Computed values

Within r2SCAN meta-GGA, GaPdRhUGe (P4/nmm, tetragonal) (substrate: TiN(001)) is found to have a misfit strain for the best simple lattice match to TiN(001) of 0.8 %, a lattice mismatch strain on TiN(001) (best symmetry-preserving match) of 0.8 %, a misfit strain for the best simple symmetry-preserving match to TiN(001) of 0.8 % and a smallest commensurate supercell area on TiN(001) with strain ≤ 2% of 18 Å².